ordered Mg$_{0.25}$Zn$_{0.75}$S in P3m1, (11$\bar{2}$0) surface plane, slab thickness = 5.7 Å by RPBE → ionization energy 6.14 eV
zircon-type HfSiO$_{4}$, (110) surface plane, slab thickness = 7.0 Å by revPBE → ionization energy 7.59 eV
chalcopyrite CuBS$_{2}$, (110) surface plane, slab thickness = 3.5 Å by GGA-PBEsol → ionization energy 5.88 eV
AgPS$_{3}$ in C2/m, (110) surface plane, slab thickness = 11.3 Å by PBE+D3 → ionization energy 5.78 eV